{"formula": "In4AsP3", "sg": "Amm2", "xc": "HSE06", "calculated least direct gap [eV]": 1.11, "calculated band gap with spin-orbit coupling [eV]": 1.05}
{"formula": "Ca3AlSb3", "sg": "Pnma", "xc": "HSE06", "calculated least direct gap [eV]": 0.81, "expt.": "band gap 0.65 eV"}
{"formula": "Cu2TeBr", "sg": "I-42d", "xc": "isotropic Eliashberg theory in r²SCAN", "superconducting temperature by isotropic Eliashberg theory [K]": 3.5}
{"formula": "cryolite-type sodium hexafluorogallate", "xc": "r2SCAN", "energy of formation [eV per atom]": -3.02}
{"formula": "SnN2", "sg": "Pa-3", "xc": "r²SCAN+rVV10", "net moment [μB per atom]": 0.00}
{"formula": "PZT 75/25", "sg": "Pm", "xc": "HSE06", "static permittivity": 64.3, "expt.": "PbZr0.75Ti0.25O3 (alloy): static permittivity 380 (ceramic, doped with 1 mol% Nb2O5)"}
{"formula": "Mn12Ge5", "sg": "I4/m", "case": "wavelength: 633, thickness: 10", "xc": "r²SCAN, for the best-conducting or the mean polarisation", "remark": "above a zero of ε1 at 0.75 eV that is too damped to count", "energy of the lowest plasmon for the best-conducting or the mean polarisation [eV]": 15.97}
{"formula": "LuCuO3", "sg": "Pnma", "xc": "r²SCAN+U+rVV10", "shear modulus [GPa]": 73, "Young's modulus [GPa]": 190}